triclinic CsAuSe2O8 (P-1) was studied in HSE06 hybrid DFT, where its calculated band gap equals 3.6 eV.

Within B3PW91, ZnHg7SSe7 (P3m1) is found to have a calculated band gap of 0.4 eV.

Within r2SCAN+SOC, tetragonal Li-Mg-La-Pd compound LiMgLaPd2 (I-4m2) (uniaxial [100] strain of -0.8%) is found to have a calculated band gap of 0.0 eV.

Within HSE06 hybrid DFT, tetragonal Cs2TaOBr4Cl (I4mm) is found to have a calculated band gap of 3.2 eV.